Calculated properties

* AlN (aluminum nitride), Al-site Y adjacent to a vacant Al site, net spin 2 μB at charge -1 and 1 μB at charge -2, in a metastable form at charge -2: DD-r2SCAN (remark: such values missed their lab check) PL FWHM (0 K, electron capture, initial charge -1) 0.53 eV, PL band width W(0 K) for hole capture by the -2 state 0.47 eV
* 4H-SiC in P63mc, S on Si's site, on the quasi-cubic site of Si, net spin 1 μB at charge -1 and 0 μB at charge -2: DFT-HSE06 (remark: such values missed their lab check) PL band width W(0 K) for hole capture by the -2 state 0.39 eV
* m-ZrO$_2$, Zr-site Os, net spin 1 μB at charge -3 and 0 μB at charge -4, in a metastable form at charge -3: DFT-r2SCAN (remark: one charge is never the lowest (negative U); the host also self-traps holes; such values missed their lab check) PL band width W(0 K) for hole capture by the -4 state 0.49 eV
* alpha-quartz SiO2 in P3221, interstitial Ir, net spin 1 μB at charge +2 and 2 μB at charge +1, in a metastable form at charge +1: DFT-r2SCAN (remark: a lower electronic state was found; such values missed their lab check) PL FWHM (0 K, electron capture, initial charge +2) 0.61 eV
* Si, C substitutional adjacent to a H interstitial defect, net spin 0 μB at charge +1 and 1 μB at charge 0: DFT-HSE06 (remark: such values missed their lab check) PL FWHM (0 K, electron capture, initial charge +1) 0.10 eV
* β-Si3N4 in P63/m, Ta on Si's site, net spin 1 μB at charge 0 and 0 μB at charge -1: DFT-HSE06 (remark: the spin is unsure; a lower electronic state was found; such values missed their lab check) PL band width W(0 K) for hole capture by the -1 state 0.63 eV
* GaN (gallium nitride), N-site Si, net spin 1 μB at charge +2 and 2 μB at charge +1, in a metastable form at charge +1: DFT-r2SCAN (remark: it has rearranged away from the named sites; one charge is never the lowest (negative U); the same atoms are lower as another defect; a lower electronic state was found; such values missed their lab check) PL band width W(0 K) for hole capture by the +1 state 0.35 eV
* monoclinic HfO$_2$ in P2$_1$/c, No. 14, Hf-site Co, net spin 4 μB at charge -1 and 3 μB at charge -2: HISS (remark: the host also self-traps holes; such values missed their lab check) PL band width W(0 K) for hole capture by the -2 state 0.53 eV
* monoclinic Ga$_2$O$_3$, vacant O site, on the O site with 3 Ga neighbours at a mean 1.91 Å, net spin 0 μB at charge +2 and 1 μB at charge +1, in a metastable form at charge +2: DD-r2SCAN (remark: one charge is never the lowest (negative U); one vibration describes it poorly; the host also self-traps holes; such values missed their lab check) PL band width W(0 K) for hole capture by the +1 state 0.50 eV
* HfZrO$_4$ (hafnium zirconium oxide) in Pc, No. 7, Hf-site W, net spin 1 μB at charge +1 and 2 μB at charge 0: HISS (remark: such values missed their lab check) PL FWHM (0 K, electron capture, initial charge +1) 0.59 eV
* alpha-Al$_2$O$_3$ in R$\bar{3}$c, No. 167, Al-site P, net spin 0 μB at charge -2 and 1 μB at charge -3: HISS (remark: one charge is never the lowest (negative U); such values missed their lab check) PL band width W(0 K) for hole capture by the -3 state 0.77 eV
* zinc-blende SiGe, Si-site Mn, an ordered alloy, net spin 4 μB at charge -1 and 5 μB at charge -2: DFT-r2SCAN (remark: such values missed their lab check) PL band width W(0 K) for hole capture by the -2 state 0.05 eV